Computed values

A defect pair of C at the O position and C at the O position in monoclinic zirconium oxide (charge -1, spin 1/2, on the O site with 4 Zr at a mean 2.21 Å and the O site with 3 Zr at a mean 2.09 Å, about C1 symmetry, nucleus: Zr with 6 O at 2.08 to 2.29 Å and 1 C at 2.38 Å, 3.72 Å from the atom with the most spin) was studied in DD-PBE0 on HSE06 geometries (remark: hardly checked against measurements for such a metal; this charge is never the stable one; the orbital term is left out, and may be large; the isotropic part lacks core polarization), where its anisotropic component (A∥ − A$_{iso}$)/2 of the ⁹¹Zr hyperfine tensor equals -4.84 MHz.

N on O's site next to Ta on Hf's site in HfZrO4 [Pc] (polar orthorhombic phase, Hf and Zr in alternate (001) planes, charge +1, spin 1/2, on the O site with 2 Hf and 1 Zr at a mean 2.11 Å, about C1 symmetry, nucleus: Zr with 6 O at 2.03 to 2.26 Å and 1 N at 2.28 Å, 2.28 Å from the atom with the most spin) was studied in PBEsol on HSE06 geometries (remark: hardly checked against measurements for such a metal; this charge is never the stable one; the isotropic part lacks core polarization), where its anisotropic component (A∥ − A$_{iso}$)/2 of the ⁹¹Zr hyperfine tensor equals -0.41 MHz.

A defect pair of Zr at the Al position and Be at the Al position in 2H-aluminum nitride (charge +1, spin 1/2, about C1 symmetry, nucleus: Zr with 5 N at 2.02 to 2.90 Å, part of the defect, 3.79 Å from the atom with the most spin) was studied in r2SCAN on HSE06 geometries (remark: the isotropic part lacks core polarization; in a test radical the isotropic part was over 25% off the all-electron value), where its anisotropic component (A∥ − A$_{iso}$)/2 of the ⁹¹Zr hyperfine tensor equals -0.24 MHz.